Calculated properties

formula & case & method & remark & result \\
\hline
single oxygen vacancy flanked by 2 N that substitute for 2 O, near the interface of amorphous HfO$_2$ on amorphous In$_3$GaZn$_2$O$_8$ & distance from interface 1 into the amorphous HfO$_2$: 0.1 Å & r2SCAN & one site in one model; shallow levels aren't counted; involves a charge at which two N have bonded as N2 or its anion; the defect moves or rebonds away from this site; includes a wider rearrangement of the stack & equilibrium charge state for E$_F$ = E$_{VBM}$ of a-In$_3$GaZn$_2$O$_8$ 5 e \\
O interstitial near the amorphous Al$_2$O$_3$/amorphous In$_3$GaZn$_2$O$_8$ interface & on the amorphous In$_3$GaZn$_2$O$_8$ side of interface 2 at 2.6 Å, 1 O + 1 Zn neighbours in the +1 state and 1 Ga + 1 In + 1 Zn in the -2 state & TASK & one site in one model; shallow levels aren't counted; its depth differs with its charge & equilibrium charge state for E$_F$ = E$_{VBM}$ of a-In$_3$GaZn$_2$O$_8$ 0.00 e; thermodynamically stable charge state for E$_F$ at the a-In$_3$GaZn$_2$O$_8$ CBM -2 e \\